Calculated properties

At the r2SCAN+rVV10 level, benzoic acid adsorbed on bare Cu(111) slab (0.88 nm² cell) shows a shortest distance from the molecule's O to the surface's Cu of 2.25 Å and an adsorbate net charge from Bader analysis of -0.07 e.